Calculated properties

| Crystal | Space group | System | Functional | Remark | Volume [Å³/atom] |
|---|---|---|---|---|---|
| WInO4 | Cmmm | +2% biaxial strain in the (001) plane | vdW-DF-cx | - | 12.6 |
| AlCuRu2 | #47 | - | PBEsol | - | 12.8 |
| GaN2Sc | #12 | - | MACE-MPA-0 (machine-learned potential) | - | 10.6 |
| LiO6ScSn2 | #146 | - | r2SCAN | - | 11.5 |
| CuInY2 | #225 | - | PBEsol | - | 23.3 |
| BaSrCuO2Se | I4/mmm | +1% biaxial strain in the (001) plane | HSE06 | - | 19.3 |
| Ca2HgNSb | #123 | - | PBEsol | - | 21.2 |
| AlCuHfRh | #216 | - | MACE-MPA-0 (machine-learned potential) | - | 15.4 |
| MoV3 | #12 | - | PBEsol | - | 13.5 |
| SiTe | Cmc21 | -1% biaxial strain in the (010) plane | PET-OMAD-S+D3(BJ) (machine-learned potential) | doubtful: it relaxed to a cell whose proportions differ from the given one's by over 8% | 25.0 |
| AsLi6Sb | #187 | - | r2SCAN+SOC | - | 18.0 |
| AlGaY2 | #123 | - | rSCAN | - | 23.0 |
| chalcopyrite-type P2SiZn | - | pressurized to 5 GPa | WC | - | 17.9 |
| Cu2Ge | #225 | - | r2SCAN-L | - | 15.1 |
| Sn3Ge3Se4Te2 | Cm | - | PBEsol | - | 25.7 |
| Ba2NbO6Zr | #225 | pressurized to 2 GPa | optB88-vdW | - | 14.2 |
| Hf2S2Se4Zr | #156 | - | rVV10 | - | 24.8 |
| Cd3S3TeZn | #160 | - | PBEsol | - | 25.3 |
| Zr4AgGa | I422 | - | MS-PBEl | - | 20.7 |
| CuMgYZn | #216 | - | WC | - | 17.9 |
| Cu2Mg3 | #164 | - | PBEsol | - | 17.8 |
| ScTiZn | #129 | - | HSE06 | - | 18.4 |
| CsK2O4RbZn2 | #38 | - | r2SCAN | - | 22.7 |
| Ag2CdSiSe2Te2 | C2 | - | r2SCAN | - | 28.5 |